Computed values

Within HSE06, the (100) surface plane of ordered Ga0.2Al0.8As0.4Sb0.6 in I-4m2, no. 119 (d_slab = 6.3 Å) is found to have a specific surface energy of 0.69 J/m². The (100) surface plane of SrCaMgAsSb in Cmc21, no. 36 (d_slab = 4.5 Å) was studied in BLYP, where its E_vac − E_VBM equals 2.70 eV.